Simulation summary

* gas-phase dissociative electron attachment e⁻ + Ti(SiH3)(NMe2)3 → Ti(SiH3)(NMe2)2 + NMe2⁻: ωB97M-V//ωB97X-D3(BJ) (remark: not checked against measurements) thermochemical reaction threshold ΔE(0 K) 3.00 eV
* gas-phase dissociative ionization e⁻ + Co(CO)(NO)(py) → Co(CO)(py)⁺ + NO + 2 e⁻, py: pyridine: r²SCAN-D4//ωB97X-D3(BJ) (remark: not checked against measurements; the double hybrid and the other functionals disagree) thermochemical reaction threshold ΔE(0 K) 8.16 eV
* gas-phase dissociative ionization e⁻ + Nb(NMe2)2 → Nb(NMe2) + NMe2⁺ (rearranged) + 2 e⁻: PBE0-D3(BJ)//ωB97X-D3(BJ) (remark: not checked against measurements) thermochemical reaction threshold ΔE(0 K) 9.32 eV
* gas-phase dissociative ionization e⁻ + La(NMe2)2(OH) → La(NMe2)2⁺ + OH + 2 e⁻: B2GP-PLYP-D3(BJ)//ωB97X-D3(BJ) (remark: not checked against measurements) thermochemical reaction threshold ΔE(0 K) 9.76 eV
* the gas-phase dissociative electron attachment e⁻ + MoCpF2 → MoF2 + Cp⁻: CCSD(T)//ωB97X-D3(BJ) (remark: not checked against measurements; a ground state's spin is unsure) thermochemical reaction threshold ΔE(0 K) 1.86 eV
* gas-phase dissociative electron attachment e⁻ + BMe2(NiPr2) → BMe2⁻ + NiPr2: ωB97M-V//ωB97X-D3(BJ) (remark: not checked against measurements) thermochemical reaction threshold ΔE(0 K) 5.10 eV
* gas-phase dissociative electron attachment e⁻ + SbH(NEtMe)2 → SbH(NEtMe) + NEtMe⁻: r²SCAN-D4//ωB97X-D3(BJ) (remark: not checked against measurements) thermochemical reaction threshold ΔE(0 K) 1.35 eV
* gas-phase dissociative electron attachment e⁻ + Mg(EtCp)(OH) → Mg(EtCp) + OH⁻: CCSD(T)//ωB97X-D3(BJ) (remark: not checked against measurements) thermochemical reaction threshold ΔE(0 K) 2.94 eV